SrCa3Ag3Pd [Pmm2] by r²SCAN (remark: doubtful) → enthalpy of mixing ΔH_mix from the P4/mmm end members SrCa3Pd4 and SrCa3Ag4 -3.323 meV atom⁻¹
SrCa3AgPd3 [Pmm2] by SOGGA (remark: doubtful: it includes the strain energy of another functional's geometry) → enthalpy of mixing ΔH_mix from the P4/mmm end members SrCa3Pd4 and SrCa3Ag4 -10.75 meV atom⁻¹